* Ni1 O2 Rh1 (space group Pmmm, No. 47): r2SCAN+U imaginary part of the dielectric constant due to interband transitions at 0.5 eV 12, imaginary part of the dielectric constant due to interband transitions at 0.75 eV 11, imaginary part of the dielectric constant due to interband transitions at 1 eV 7.9, imaginary part of the dielectric constant due to interband transitions at 1.25 eV 4.6, imaginary part of the dielectric constant due to interband transitions at 1.5 eV 3.9, imaginary part of the dielectric constant due to interband transitions at 2 eV 6.1
* La1 Rb1 S4 Si1 (space group Pnma, No. 62): r2SCAN+rVV10 mean atomic volume 26 Å^3/atom